DFT results

* PdAu<sub>2</sub>Bi [F-43m]: r²SCAN formation energy 0.0 eV per atom
* Tl<sub>6</sub>SeI<sub>2</sub>Br<sub>2</sub> [C2/m]: r2SCAN+rVV10 formation energy -0.7 eV per atom
* NaMn2AcF8 [I-4]: r2SCAN+U formation energy -3.4 eV per atom
* La<sub>3</sub>Pt<sub>6</sub>Zn<sub>2</sub> [Im-3m]: r²SCAN formation energy -1.0 eV per atom
* MgMnIrO<sub>6</sub> [P-31c]: r2SCAN+U formation energy -1.5 eV per atom
* Hf<sub>2</sub>Ta<sub>3</sub>Ga<sub>4</sub> [P2<sub>1</sub>/c]: r²SCAN formation energy -0.5 eV per atom
* Co<sub>4</sub>GeAs<sub>3</sub> [Pm]: r²SCAN formation energy -0.2 eV per atom
* Ca<sub>4</sub>ScAg<sub>5</sub> [P4/mmm]: r²SCAN formation energy -0.3 eV per atom
* Cs<sub>4</sub>SnO<sub>4</sub> [P2<sub>1</sub>/c]: r2SCAN+rVV10 formation energy -1.7 eV per atom
* Sc3NiGa3Ge2 [P-62m]: r²SCAN formation energy -0.7 eV per atom
* C3HF6KO4S2 [C2/c]: r2SCAN+rVV10 formation energy -1.4 eV per atom
* ScCuIn [Pmma]: r²SCAN formation energy -0.4 eV per atom
* Sr7Y6SF30 [R-3]: r²SCAN formation energy -4.3 eV per atom
* SrMg<sub>5</sub>Si<sub>3</sub> [Cmcm]: r²SCAN formation energy -0.2 eV per atom
* Ti4VCo5 [P4/mmm]: r²SCAN formation energy -0.4 eV per atom
* Ba<sub>6</sub>Ag<sub>2</sub>AuO [P2<sub>1</sub>/c]: r²SCAN formation energy -0.8 eV per atom
* Eu2CuS3 [Pnma]: r²SCAN formation energy -1.8 eV per atom
* CoRuSn4 [I422]: r²SCAN formation energy 0.0 eV per atom
* LaAg<sub>2</sub>Zn [C2/c]: r²SCAN formation energy -0.3 eV per atom
* C14H12CuN4O4 [P21/c]: r2SCAN+rVV10 formation energy -0.2 eV per atom
* Cs2KGaP2 [Ibam]: r2SCAN+rVV10 formation energy -0.6 eV per atom
* ordered Cs<sub>0.5</sub>Na<sub>0.5</sub>RuO<sub>4</sub> [C2/m]: r²SCAN formation energy -1.2 eV per atom
* C<sub>13</sub>H<sub>16</sub>N<sub>4</sub>O<sub>5</sub> [Cc]: r2SCAN+rVV10 formation energy -0.4 eV per atom
* BaCr<sub>2</sub>(SeO<sub>3</sub>)<sub>4</sub> [P-1]: r2SCAN+U formation energy -1.6 eV per atom
* Rb<sub>2</sub>CuZnF<sub>6</sub> [I4/mmm]: r²SCAN formation energy -2.6 eV per atom
* C<sub>13</sub>H<sub>11</sub>CuN<sub>3</sub>O<sub>6</sub> [P-1]: r2SCAN+rVV10 formation energy -0.3 eV per atom
* ScCo<sub>4</sub>Cu [F-43m]: r²SCAN formation energy -0.1 eV per atom
* ordered Ca<sub>3</sub>BiAs<sub>0.5</sub>P<sub>0.5</sub> [P2<sub>1</sub>/c]: r2SCAN+rVV10 formation energy -1.2 eV per atom
* C<sub>6</sub>H<sub>10</sub>Ag<sub>2</sub>I<sub>2</sub>N<sub>2</sub>S<sub>2</sub> [P-1]: r2SCAN+rVV10 formation energy -0.1 eV per atom
* MgMnB<sub>4</sub> [Pbam]: r²SCAN formation energy -0.3 eV per atom
* CaScPu<sub>2</sub>O<sub>8</sub> [Pmmn]: r²SCAN formation energy -3.1 eV per atom
* G-phase Ti<sub>6</sub>Ni<sub>16</sub>Ge<sub>7</sub>: r²SCAN formation energy -0.5 eV per atom